{"formula": "WS3", "sg": "P4/nmm", "case": "at 4 GPa", "xc": "GGA-PBEsol", "volume [Å³ per atom]": 23.9}
{"formula": "TaSiGe₂", "sg": "P3m1, #156", "xc": "MACE-MPA-0 (machine-learned potential)", "remark": "doubtful: it relaxed to a cell whose proportions differ from the given one's by over 8%", "formation energy [eV per atom]": 0.48}
{"formula": "TiBiFe2O6", "sg": "R3", "case": "-2% biaxial strain in the (0001) plane", "xc": "GGA-PBEsol", "net magnetic moment [μB per atom]": 0.02}
{"formula": "PbHfSi3O9", "sg": "P-6c2", "xc": "SCAN", "mean electron effective mass [electron masses]": 1.61}
{"formula": "TiSiC2", "sg": "P3m1", "case": "-3% uniaxial strain along [0001]", "xc": "HSE", "calculated band gap [eV]": 2.08}
{"formula": "PtAgCuAl", "sg": "Pmmm, #47", "xc": "PET-MAD-S 1.6 (machine-learned potential)", "lowest optical phonon at the zone centre (negative if imaginary) [cm⁻¹]": 86.97}
{"formula": "CuNiBr₄", "case": "nanosheet", "xc": "GGA-PBEsol", "mean distance to the nearest neighbour [Å]": 2.493, "height between the outermost atoms [Å]": 2.857, "lattice constant a [Å]": 3.584, "lattice constant b [Å]": 6.336, "mean distance from the Cu site to its 6 nearest neighbours [Å]": 2.550}
{"formula": "MgFeO2", "sg": "R-3m", "case": "+2% uniaxial strain along [1-100]", "xc": "LDA", "density of states within about 0.2 eV of the Fermi level [states/eV per atom]": 0.450, "mean Fermi velocity [10⁵ m/s]": 1.919, "spin polarisation near the Fermi level [%]": -100, "largest spin moment on one atom [μB]": 3.650}
{"formula": "Co₄PtGe", "sg": "P6̄m2, #187", "xc": "LAK", "density of states within about 0.2 eV of the Fermi level [states/eV per atom]": 0.868, "spin polarisation near the Fermi level [%]": -66.39, "largest spin moment on one atom [μB]": 2.054}
{"formula": "alpha-cesium tin iodide", "case": "uniaxial strain ∥ [001]: +2%, transverse dimensions constant", "xc": "r²SCAN", "uniaxial stress, positive in tension [GPa]": 0.745}
{"formula": "In2SeS", "sg": "R3m", "case": "-0.75% uniaxial strain along [0001]", "xc": "PBE+D3(BJ)", "remark": "without LO-TO splitting", "highest zone-center phonon frequency [cm⁻¹]": 261}
{"formula": "Sr₂CdP₂", "sg": "Ibam, #72", "xc": "PET-OMat-S (machine-learned potential)", "volume [Å³ per atom]": 27.7}
{"formula": "MoSnHfSe6", "sg": "P3m1", "xc": "rev-vdW-DF2", "calculated band gap [eV]": 0.00}
{"formula": "NbTi2O6", "sg": "C222", "xc": "GGA-PBEsol", "formation energy [eV per atom]": -2.81}
{"formula": "calcium peroxide (CaO₂)", "sg": "I4/mmm, #139", "case": "lattice parameters set to SrO₂ values", "xc": "HSE06@PBE", "calculated smallest direct gap [eV]": 4.938}
{"formula": "ordered HgSe₀.₂₅Te₀.₇₅", "sg": "I4̄2m, #121", "xc": "Stillinger-Weber (force field)", "lowest optical phonon at the zone centre (negative if imaginary) [cm⁻¹]": 54.61}